When Rb2PdSe2 (space group Immm) is calculated with r2SCAN+rVV10, the highest phonon frequency ω_max is 244 1/cm, the highest zone-centre LO frequency is 244 1/cm, the DOS-weighted average phonon frequency ω_av is 115 1/cm, the Debye temperature from the first moment of the phonon density of states is 220 K, the largest gap in the phonon spectrum is 20 1/cm and the zero-point energy is 21.3 meV per atom.
We ran r2SCAN+rVV10 and r2SCAN on CuAl5Te8 (space group C2) (remark: signs depend on the cell's orientation) and found that its e14 coefficient is 0.02 C/m2, its e16 coefficient is -0.04 C/m2, its e21 coefficient is -0.08 C/m2, its e22 coefficient is 0.02 C/m2, its e23 coefficient is 0.07 C/m2 and its e25 coefficient is 0.01 C/m2.
We ran r2SCAN with spin–orbit coupling on rubidium-intercalated graphite (RbC8) (remark: The undoped crystal's own electrons and holes change the coefficient by 10 μV/K or more up to 10²¹ per cm³ at 300 K, up to 10²¹ at 600 K and up to 10²¹ at 900 K, and the second set's often at heavier doping and lower temperature too. Those values, of which some even have their sign reversed, hang on the overlap, and on giving electrons and holes the same relaxation time. r2SCAN can close a real gap. HSE06 gives these bands no gap) and found that its undoped electrical conductivity over relaxation time at 300 K is 320 ×10¹⁸ per Ω m s, its undoped electrical conductivity over relaxation time at 600 K is 320 ×10¹⁸ per Ω m s and its undoped electrical conductivity over relaxation time at 900 K is 320 ×10¹⁸ per Ω m s.
We ran r²SCAN on Ru(TeO3)2 (space group P2_1/c) (at 600 K) and found that its median group velocity of heat-carrying phonons along the direction of lowest thermal conductivity is 1.3 km s⁻¹ and its τ_median of heat carriers along the axis of smallest κ is 8.5 ps.